Calculated properties

At the HSE06//r²SCAN+rVV10 level, the removal of one surface atom as GeBr4(g) on HBr/Ge(100) at a coverage of 4.7 HBr per nm², starting from the clean p(2×2) buckled-dimer surface (A = 1.28 nm² per surface cell) (remark: not checked against measurements; a rebuilt layer, which a real surface needn't reach; an upper bound) shows a ΔE_removal at the most favorable site found, with any ligands drawn from the surface of 3.34 eV.

According to r²SCAN+rVV10, the removal of one surface atom as PtCl2(g) on initially bare Pt(110), after adsorbing 4.6 Cl per nm² (0.87 nm² cell) (remark: not checked against measurements; an upper bound; its electronic state is in doubt; r2SCAN+rVV10's magnetism here may be an artefact) has a ΔE_removal at the most favorable site found, with any ligands drawn from the surface of 5.31 eV.